DFT results

Task: estimate the r2SCAN ΔSCF on r2SCAN+rVV10 geometries result for a surface Cu atom (bonded to H and O, and to C of the adsorbate; 0.6 Å below the adsorbate-free surface's top heavy atom) beside reacted AlEt3 (split into C4H10Al (on Cu and O) and C2H5O (with O from the slab, with no bond to the surface)) on bare Cu2O(111) surface (coverage 0.81 × 10¹⁴ cm⁻²) (remark: its lab check passed, but had no case like this; another termination may be more stable; the surface is metastable, as it has a lower form; other products may be lower; less sure for a transition metal in a compound).
Answer: core-level Cu 2p3/2 binding-energy shift (relative to the substrate's own line) 0.62 eV, initial-state part of the Cu 2p3/2 shift (relative to the substrate's own line) 0.19 eV and final-state (screening) part of the Cu 2p3/2 shift (relative to the substrate's own line) 0.43 eV